| compound | space group | system | functional | average distance from each atom to its closest neighbor [Å] | height difference between the highest and lowest nuclei in the film [Å] | minimum distance between any two atoms [Å] |
|---|---|---|---|---|---|---|
| Zr2TiNi | P4mm | (110) surface, 6.5 Å film | DFT-r2SCAN | 2.637 | 4.560 | 2.432 |
| NiPtBi2 | P-3m1 | (11-20) surface, 8.5 Å film | DFT-r2SCAN | 2.644 | 6.460 | 2.603 |
| HfZrAsP | No. 187 | (112̄0) facet, 9.2 Å thick layer | DFT-r2SCAN | 2.541 | 7.753 | 2.444 |
| RuCo3Ni3 | R3m | (11-20) surface, 6.3 Å film | DFT-PBEsol | 2.361 | 5.035 | 2.316 |
| TaMoN2 | P-3m1 | (11-20) surface, 7.2 Å film | DFT-r2SCAN | 2.118 | 5.613 | 2.058 |
| Cs₂KRhF₆ | No. 225 | (110) facet, 9.6 Å thick layer | DFT-HSE06 | 2.240 | 8.979 | 1.952 |
| YAuAgIn | No. 216 | (110) facet, 7.3 Å thick layer | DFT-r2SCAN | 2.898 | 5.536 | 2.872 |
| BaSr2CaSb2O | I4mm | (100) surface, 4.9 Å film | DFT-r2SCAN | 2.753 | 4.753 | 2.218 |
| Sc₂PAs | No. 166 | (112̄0) facet, 5.6 Å thick layer | DFT-r2SCAN | 2.638 | 4.153 | 2.567 |
| Zr₂Ti₂VN₅ | No. 107 | (110) facet, 8.7 Å thick layer | DFT-r2SCAN | 2.065 | 6.749 | 1.955 |
| Sn₂GeSe₃ | No. 156 | (112̄0) facet, 6.2 Å thick layer | DFT-HSE06 | 2.580 | 4.051 | 2.298 |
| HfPd₂Au | No. 123 | (110) facet, 4.8 Å thick layer | DFT-r2SCAN | 2.678 | 2.851 | 2.619 |
| CdZn₄S₃Te₂ | No. 44 | (010) facet, 8.1 Å thick layer | DFT-HSE06 | 2.402 | 7.373 | 2.287 |
| Rb₂TeO₂F₄ | No. 87 | (101) facet, 10.2 Å thick layer | DFT-HSE06 | 2.110 | 8.180 | 1.797 |
| Ti₃C₂O | No. 12 | (010) facet, 13.6 Å thick layer | DFT-r2SCAN | 2.079 | 12.21 | 2.016 |
| Mg3Pd | P63/mmc | (11-20) surface, 4.6 Å film | DFT-r2SCAN | 2.659 | 2.942 | 2.562 |
| elemental mercury | No. 194 | (101̄1) facet, 10.0 Å thick layer | DFT-PBEsol | 3.078 | 9.230 | 2.949 |
| Sr₂CuGa | No. 160 | (112̄0) facet, 6.5 Å thick layer | DFT-r2SCAN | 2.777 | 4.327 | 2.403 |
| Ti₃TaCoAl₅ | No. 99 | (110) facet, 4.0 Å thick layer | DFT-r2SCAN | 2.640 | 2.177 | 2.415 |
| Sc₅GeSe₅ | No. 12 | (100) facet, 17.1 Å thick layer | DFT-r2SCAN | 2.665 | 15.80 | 2.565 |
| ZnSiSb2 | I-42d | (110) surface, 10.7 Å film | DFT-r2SCAN | 2.576 | 9.512 | 2.485 |
| V₅CoPt₄ | No. 123 | (110) facet, 5.6 Å thick layer | DFT-r2SCAN | 2.551 | 3.791 | 2.320 |
| Zr₅CN₄ | No. 71 | (010) facet, 4.6 Å thick layer | DFT-r2SCAN | 2.206 | 2.416 | 2.190 |
| Al₅P₂As₂Sb | No. 160 | (112̄0) facet, 8.0 Å thick layer | DFT-HSE06 | 2.398 | 7.284 | 2.317 |